First-principles data

Task: estimate the DFT (r2SCAN) result for ordered Cd$_{2}$PdGa$_{0.5}$Al$_{0.5}$ (#187) (+2.4% biaxial strain in the (0001) plane, other dimensions held) (remark: doubtful).
Answer: energy relative to the unstrained cell 14.10 meV/atom

Task: estimate the DFT (PBEsol) result for YMnNi$_{4}$ (#216).
Answer: net moment 0.90 μB/atom